Simulation summary

## bond scission of adsorbed SiCl2SiCl3 that gives SiCl3* and SiCl2* on Si-terminated C54-type TiSi2(111)
harmonic transition-state theory on optB88-vdW//rev-vdW-DF2 results
remark: the same calculation in rev-vdW-DF2 missed its lab check on barriers
log10 of the forward rate coefficient in s⁻¹ at 200 °C: 6.6
log10 of the forward rate coefficient in s⁻¹ at 300 °C: 7.7
log10 of the forward rate coefficient in s⁻¹ at 400 °C: 8.4
base-10 logarithm of the per-site reverse rate constant in s⁻¹ at 300 °C and unit coverages: 5.8

## dried non-crystalline SiO2 with strained, surface-exposed Si and free OH at an areal density of 1.4 nm⁻², O atom (in C6H15O3Si; bonded to C and Si; accepting an H bond from O) of reacted Si(OEt)4 (split into C6H15O3Si (on O) and C2H5O (on Si)), adsorbed at an areal density of 0.69/nm²
HSE06 ΔSCF on r2SCAN+rVV10 geometries results
remark: not checked against measurements; one small patch, and a learned potential made the glass; the surface is metastable, as it has a lower form; other products may be lower
O 1s XPS chemical shift with respect to gaseous tetraethyl orthosilicate (O bonded to C and Si): 0.60 eV

## single Mn atom on freestanding 1T-TiS2 monolayer with two S vacancies at nearest sites on opposite faces
r2SCAN+rVV10 results
remark: not checked against measurements; the empty opening is metastable
barrier to cross the sheet from its landing position: 1.09 eV

## 5-layer stack of BN in Ab Bc Ab Ba Cb stacking, stacking sequence read from the bottom up, capital letters denote anions
HSE06 on r2SCAN+rVV10 geometries results
remark: not checked against measurements
valence-band maximum (VBM) at K vs. vacuum above the slab: -6.624 eV
proportion of the valence-band-edge state localised in layer 1 from the bottom: 0.00 %
proportion of the valence-band-edge state localised in layer 2 from the bottom: 0.00 %
proportion of the valence-band-edge state localised in layer 3 from the bottom: 0.00 %
proportion of the valence-band-edge state localised in layer 4 from the bottom: 0.00 %
proportion of the valence-band-edge state localised in layer 5 from the bottom: 100 %

## scandium trialuminide (No. 221), P at a vacancy trap on the Al sublattice, P adjacent to 4 Sc and 8 Al, including the cost of creating the vacancy, PH3 as P source with H2 as by-product, elemental reservoir for the removed Al
DFT (r2SCAN) results
remark: not checked against measurements
dissolution energy neglecting zero-point vibrations: 0.40 eV
solution energy E_sol including zero-point energy: 0.19 eV

## IGZO (No. 10), Hg substitutional on Ga, ordered cations, spin moment of 0 μB in the +1 charge state and 1 μB in the 0 charge state
HISS results
remark: a lower electronic state was found; such barriers missed their lab check, and real ones can be far lower
height of the crossing point above the initial-state minimum in the configuration coordinate diagram, electron capture at q = +1: 1.33 eV
Marcus electron-capture barrier, q = +1: 1.62 eV
E_b,p (classical, CC diagram, q = 0 before capture): 0.01 eV
Marcus barrier for hole capture in charge state 0: 0.01 eV

## gas-phase reaction IrCp(CO)(OH2) → IrCp(CO) + H2O
a collision-limit estimate on ωB97M(2)//PBE0-D3(BJ) results
remark: not checked against measurements; a ground state's spin is unsure
upper limit of log10 k∞ (k∞ in s⁻¹) at 200 °C: 7.5
upper limit of log10 k∞ (k∞ in s⁻¹) at 300 °C: 9.3
upper limit of log10 k∞ (k∞ in s⁻¹) at 400 °C: 10.5

## MoO(N(CH3)2) adsorbed on Mo(321)
rev-vdW-DF2 results
sum of net atomic Bader charges over the adsorbate: -1.04 e
ΔΦ (after minus before adsorption) at one adsorbate per 1.11 nm²: -0.46 eV
maximum harmonic vibrational wavenumber of the adsorbate: 2973 1/cm

## an O vacancy with added F near the interface of amorphous Al2O3 on amorphous InGaZnO4, 1.4 Å into the amorphous Al2O3 from interface 2
hybrid DFT (HSE06) results
remark: one site in one model
total spin magnetic moment (q = +1): 0.00 Bohr magnetons
distance from the F atom to its nearest bonded neighbor, Al, in the +1 charge state: 1.794 Å
IAO atomic charge of F for the defect in charge state +1: -0.49 e

## free pair of neutral niobium and bismuth atoms, head-on approach along the lowest potential curve found, at the stated c.m. energy
scalar-relativistic LDA results
remark: not checked against measurements
apsis of the collision at 300 eV: 0.996 Å
apsis of the collision at 1000 eV: 0.745 Å
apsis of the collision at 3000 eV: 0.543 Å

## MoO(OH) adsorbed on Mo/Si-terminated tetragonal MoSi2(110)
rev-vdW-DF2 results
remark: this method missed its lab check
E_f [reference phases: Mo(s), H2O(g), H2(g)]: -1.35 eV

## amorphous Al2O3 with 7.2 OH per nm², tricarbonyl(cycloheptatriene)molybdenum adsorbed on a full inhibitor layer of bis(dimethylamino)dimethylsilane (bound by SiMe2(NMe2)2 + H* → SiC4H12N* + C2H7N; 1.8 per nm²), less one molecule per cell,, 1.11 nm² cell
optB88-vdW//r2SCAN+rVV10 results
remark: not checked against measurements; includes a rearrangement of the surface; one patch of a glass that a learned potential made; the slab has a lower form
molecular adsorption energy (negative if bound): -1.28 eV

## GeCl4 on an otherwise clean Rh(111) surface, coverage 1.01 per nm², reacted: split into Ge (on Rh) and 4 × Cl (on Rh), 4 Ge-Cl bonds opened
r2SCAN+rVV10 results
ΔE_c,nl on adsorption (nonlocal dispersion term): -0.93 eV

## amorphous In-Ga-Zn-O (In:Ga:Zn = 2:2:1), Zn atom (bonded to 4 O at 1.85 to 2.13 Å), defect-free quenched configuration #6
r2SCAN with semicore states results
remark: such values missed their lab check; a learned potential made the glass
⁶⁷Zn quadrupolar coupling constant C_Q: -32.0 MHz

## zinc(II) oxide, Cr at an interstitial site, in the lowest-lying minimum on its diffusion path
hybrid DFT (HSE06) results
remark: the supercell may bias an open shell's anisotropy; not checked against measurements
lowest principal elastic dipole moment at charge +3 and E_F = E_v (positive sign: defect expands the lattice): 10.4 eV
second-largest principal value of the elastic dipole tensor P_ij at q = +3 with the Fermi level at the valence band edge (positive sign for expansion): 18.3 eV
largest elastic dipole eigenvalue at charge +3, Fermi energy at the valence-band maximum (positive if the lattice expands): 18.3 eV

## Hf0.5Zr0.5O2 + 12.5 at.% Sb (cation basis), orthorhombic Pbca, antipolar, with 3.12% of O sites empty to balance the dopant charge, zero stress, one Hf14Zr14Sb4O62 special quasirandom structure (SQS)
DFT-PBEsol results
remark: not checked against measurements
shortest cell edge in the pseudocubic setting: 5.061 Å
intermediate axis length of the pseudocubic unit cell: 5.113 Å
length of the longest pseudocubic cell edge: 5.245 Å

## Ta2N (P-31m), Si migration by the vacancy mechanism, on Ta's site, paired with a vacancy of Ta, rich limits set by the pure elements or spontaneous vacancies, ignoring other compounds
optB86b-vdW on r2SCAN geometries results
remark: the same calculation in r2SCAN missed its lab check; diffusion in real samples may be far faster
activation energy of diffusion with equilibrium vacancies, Ta-rich: 5.06 eV
activation energy of diffusion with equilibrium vacancies, N-rich: 3.51 eV

## gas-phase reaction SnH3(OtBu) → SnH3 + OtBu
CCSD(T)//PBE0-D3(BJ) results
remark: not checked against measurements
ΔH_diss(298 K) of the bond: 334.7 kJ mol⁻¹

## free pair of neutral sulfur and tellurium atoms, head-on approach along the lowest potential curve found, at the stated c.m. energy
scalar-relativistic Hartree-Fock results
remark: not checked against measurements
apsis of the collision at 1 eV: 1.864 Å
apsis of the collision at 3 eV: 1.780 Å
apsis of the collision at 10 eV: 1.614 Å
apsis of the collision at 30 eV: 1.399 Å
apsis of the collision at 100 eV: 1.101 Å
apsis of the collision at 300 eV: 0.827 Å

## TiN(001)/HfO2(010)/TiN(001) heterostructure with HfO2 in the monoclinic phase, interstitial N (2.1 Å into the monoclinic HfO2(010) from the electrode's outer plane; nearest its centre are N at 0.0 Å, Ti at 2.1 Å and Hf at 2.2 Å) in a stack
PBEsol on r2SCAN geometries results
remark: atoms' shifts narrowly missed their lab check; one small model of the interface; the stack has a lower, rebuilt form; includes a wider rearrangement of the stack; atoms move off their sites
mean defect-induced chemical shift of the oxygen 1s binding energy (initial state, 2 atoms, higher-valued of 2 environments at 2.9 Å from the defect centre): -0.30 eV
defect-induced initial-state N 1s binding-energy shift for one atom 2.9 Å from the defect center (lower-valued of 2 site types at that distance): -0.17 eV
defect-induced N 1s core-level binding energy shift (initial-state approximation, single atom at 2.9 Å from the defect centre, higher-valued of 2 groups there): -0.08 eV
defect-induced initial-state N 1s binding-energy shift for one atom 3.0 Å from the defect center (lower-valued of 2 site types at that distance): -0.19 eV
defect-induced N 1s core-level binding energy shift (initial-state approximation, single atom at 3.0 Å from the defect centre, higher-valued of 2 groups there): -0.13 eV
defect-induced initial-state O 1s core-level shift for one atom 3.0 Å from the defect center: 0.49 eV

## TiN (Fm-3m), A step (close-packed, with a square microfacet) on the N-ended (111) surface, unreconstructed, one layer high, from the vicinal (223) surface with terraces 12.0 Å wide, lowest-energy edge termination in PBEsol at midway chemical potentials, whose least coordinated atom is N with 3 neighbours, with 0.33 fewer N atoms per period than the crystal and its terraces would have
DFT-PBEsol results
remark: such dipoles came out smaller than the few measured ones
electric dipole moment of one repeat length of step (positive for work function change ΔΦ < 0): 0.999 D

## reactant-side complex in the gas-phase protolytic ligand exchange TiCl4 + HN(CH3)2 → Ti(N(CH3)2)Cl3 + HCl, singlet spin state
ωB97X-D3(BJ) results
Ti–Cl distance (bond broken in the reaction): 2.20 Å
Ti–Cl Mayer BO (bond cleaved in the reaction): 1.10
H–N distance (bond broken in the reaction): 1.02 Å
H–N Mayer BO (bond cleaved in the reaction): 0.94
Ti–N separation for the bond created by the reaction: 2.30 Å
Ti-N MBO (bond formed on reaction): 0.42

## tetragonal (P42/nmc) phase of Hf0.5Zr0.5O2 doped with Sr on 3.12% of cation sites, with 1.56% of the O sites vacant for charge compensation, polar-phase (111) in-plane lattice, ε_∥ = 0%, this phase in its lowest-energy epitaxial orientation, single quasirandom Zr16Hf15SrO63 supercell
r2SCAN+rVV10 results
density ρ: 8.093 g/cm^3
effective frequency of the polar lattice vibrations: 182 1/cm

## amorphous In-Ga mixed oxide with a molar In-to-Ga ratio of 3:1, O atom (bonded to 4 In at 2.12 to 2.28 Å), defect-free quenched configuration #1
DFT (r2SCAN) results
remark: such values missed their lab check; a learned potential made the glass
¹⁷O quadrupolar coupling constant C_Q: -2.23 MHz
asymmetry parameter η of the electric field gradient tensor: 0.55